First-principles data

At the derived from a search for surface states (r²SCAN) level, InLuO3 (space group Ibca) shows a surface band gap as a percentage of the bulk gap at the semi-local level of 87 %. According to derived from a search for surface states (r²SCAN), Cd4ZnS5 (space group R3m) has a surface band gap as a percentage of the bulk gap at the semi-local level of 100 %. At the derived from a search for surface states (r²SCAN) level, Ti2CaBaO6 (space group P4/mmm) (remark: may differ on a face or cut of like energy; the crystal distorts in a learned potential) shows a surface band gap as a percentage of the bulk gap at the semi-local level of 97 %. According to derived from a search for surface states (r²SCAN), SrY2O4 (space group Pnma) has a surface band gap as a percentage of the bulk gap at the semi-local level of 84 %.